First-principles data

| formula | space group | case | method | result |
|---|---|---|---|---|
| LaPt$_{2}$Si$_{2}$ (110) | P4/nmm | 6.4 Å film | PBEsol | specific surface energy 1.46 J m⁻² |
| B$_{4}$Co$_{6}$YZr | P6/mmm | - | AM05 | calculated bandgap 0.00 eV |
| Si3GeO8 | C2 | Al substituting for Si (site 1 of 2), 1 in 12 | PBEsol | substitution energy E$_{sub}$ 2.76 eV |
| PbCl2-type barium chloride (001) | - | 18.7 Å film | PBE+D3 | electron affinity 1.49 eV |